Calculated properties

pristine Co(0001), surface Co atom (bonded to 9 Co, and to C of the adsorbate; level with the adsorbate-free surface's top heavy atom; one of 2 alike) beside reacted EtI (split into C2H5 (on Co) and I (on Co)), adsorbed at an areal density of 1.19/nm² | r2SCAN ΔSCF on r2SCAN+rVV10 geometries (remark: its lab check passed, but had no case like this; other products may be lower; about the mean of a spin-split line) | Co 2p3/2 chemical shift referenced to the substrate's own Co 2p3/2 line -0.05 eV | Co 2p3/2 initial-state shift vs. the substrate line -0.10 eV | Co 2p3/2 final-state shift vs. the substrate line 0.05 eV
adsorbate-free (111) surface of CoSi$_2$ with Si/Co/Si as its top three atomic layers, surface Co atom (bonded to 7 Si, and to O of the adsorbate; 0.5 Å below the adsorbate-free surface's top heavy atom) beside intact adsorbed OH, adsorbed at an areal density of 0.91/nm² | RPBE ΔSCF on r2SCAN+rVV10 geometries (remark: its lab check passed, but had no case like this) | Co 2p3/2 chemical shift referenced to the substrate's own Co 2p3/2 line -0.35 eV
(2×1)-reconstructed Si(100) surface with each dimer atom capped by one F, Co atom (in C7H5CoO2; bonded to 7 C) of reacted CoCp(CO)2 (inserted into a surface Si-Si bond), adsorbed at an areal density of 0.85/nm² | HSE06 ΔSCF on r2SCAN+rVV10 geometries (remark: not checked against measurements; other products may be lower; less sure for a transition metal in a compound) | core-level Co 2p3/2 binding-energy shift (relative to Co bonded to 7 C in gaseous CoCp(CO)2) -0.39 eV
clean α-Al$_2$O$_3$(0001), Co atom (bonded to 7 C) of intact adsorbed CoCp(CO)2, adsorbed at an areal density of 0.73/nm² | r2SCAN ΔSCF on r2SCAN+rVV10 geometries (remark: not checked against measurements; less sure, as electrons probably drifted into a level that the hole pulls down; less sure for a transition metal in a compound) | core-level Co 2p3/2 binding-energy shift (relative to Co bonded to 7 C in gaseous CoCp(CO)2) 0.58 eV | final-state (screening) part of the Co 2p3/2 shift (relative to Co bonded to 7 C in gaseous CoCp(CO)2) -1.02 eV
bare RuAl(110) surface, Co atom (bonded to 6 C, and to 2 Al and 2 Ru of the surface) of intact adsorbed CoCp2, adsorbed at an areal density of 1.00/nm² | PBEsol ΔSCF on r2SCAN+rVV10 geometries (remark: not checked against measurements; partly dissociated, with a bond stretched by over 18%; at best metastable, as a reacted form is lower; less sure for a transition metal in a compound) | core-level Co 2p3/2 binding-energy shift (relative to Co bonded to 7 C in gaseous CoCp(CO)2, after adding the adsorbate-free surface's work function) -2.99 eV
amorphous SiO$_2$ bearing 4.1 OH groups per square nanometer, Co atom (in a molecule with no bond to the surface; bonded to 5 C and Co; one of 2 alike) of intact adsorbed dicobalt hexacarbonyl tert-butylacetylene, adsorbed at an areal density of 0.69/nm² | r2SCAN ΔSCF on r2SCAN+rVV10 geometries (remark: not checked against measurements; one small patch, and a learned potential made the glass; the surface is metastable, as it has a lower form; less sure for a transition metal in a compound) | core-level Co 2p3/2 binding-energy shift (relative to Co bonded to 5 C and Co in gaseous CCTBA) -0.63 eV | initial-state part of the Co 2p3/2 shift (relative to Co bonded to 5 C and Co in gaseous CCTBA) 0.00 eV | final-state (screening) part of the Co 2p3/2 shift (relative to Co bonded to 5 C and Co in gaseous CCTBA) -0.63 eV
bare Ir(111), Co atom (bonded to 7 C, and to 2 Ir of the surface) of intact adsorbed CoCp(CO)2, coverage 0.98 per nm² | r2SCAN ΔSCF on r2SCAN+rVV10 geometries (remark: not checked against measurements; partly dissociated, with a bond stretched by over 18%; at best metastable, as a reacted form is lower; less sure for a transition metal in a compound) | core-level Co 2p3/2 binding-energy shift (relative to Co bonded to 7 C in gaseous CoCp(CO)2, after adding the adsorbate-free surface's work function) -2.06 eV | initial-state part of the Co 2p3/2 shift (relative to Co bonded to 7 C in gaseous CoCp(CO)2, after adding the adsorbate-free surface's work function) 1.18 eV | final-state (screening) part of the Co 2p3/2 shift (relative to Co bonded to 7 C in gaseous CoCp(CO)2, after adding the adsorbate-free surface's work function) -3.24 eV